When the 2D heterostructure MoO3/ZnPS3 is calculated with r²SCAN+rVV10 with HSE06 band edges (remark: unreliable, as it has next to no gap), the electron barrier from the lower sheet into the upper is -2.86 eV.

When Ni3Si (111) [Pm-3m]/BN (0001) [P63/mmc] is calculated with r²SCAN+rVV10 with HSE06 band edges (remark: this method failed a lab check: a barrier's change between two metals on one substrate), the electron barrier is 2.09 eV and the hole barrier is 3.43 eV.